Simulation summary

Measurements on K1 Nb1 O3 (perovskite, Amm2) find a = 4.007 Å (on the paper's own axes). Measurements on unstrained K1 Nb1 O3 (orthorhombic, Amm2) find a density of 4.617 g/cm³. At the PBEsol level, K1 Nb1 O3 (#38) ((100) biaxial strain, ε = -0.75%) shows a cell parameter a of 3.977 Å, a b of 5.636 Å, a c-axis lattice parameter of 5.654 Å, a ρ_calc of 4.718 g/cm^3, an average distance from each atom to its closest neighbor of 2.083 Å and a shortest center-to-vertex distance in the O coordination polyhedron of 1.894 Å.